DFT results

BaHfTe2 (P63/mmc) | r²SCAN | ρ$_{calc}$: 7.49 g cm⁻³ | energy relative to competing phases: 327 meV atom⁻¹ | cohesive energy of the solid: 4.37 eV per atom | density of states at the Fermi level: 0.65 per eV per atom
KClO$_3$ (P$\bar{6}$, no. 174), non-spin-polarized | r²SCAN | ρ$_{calc}$: 1.84 g cm⁻³ | cohesive energy of the solid: 2.93 eV per atom; vs measured: KClO3 (monoclinic, P21/m): density = 2.32 g/cm³ (specific gravity)
Hg4SiO4 (I41/a) | r2SCAN+rVV10 | computed minimum direct energy gap: 1.78 eV
TaAlNiO$_6$ (P4$_2$nm, no. 102) | r2SCAN+U | cell volume per atom: 9.8 Å³/atom
GaCr$_6$MgLiC$_3$ (Ama2, no. 40) | r²SCAN | B$_0$: 93 GPa
HfCuO$_3$ (P6$_3$mc, no. 186) | r2SCAN+U | ρ$_{calc}$: 8.37 g cm⁻³ | energy relative to competing phases: 186 meV atom⁻¹
(10$\bar{1}$1) Fe$_3$VScY surface (P6$_3$mc, no. 186) | r²SCAN | E$_{surf}$: 1.80 J/m²
IrNiMoSi$_2$ (Pmc2$_1$, no. 26) | r²SCAN | cell volume per atom: 13.7 Å³/atom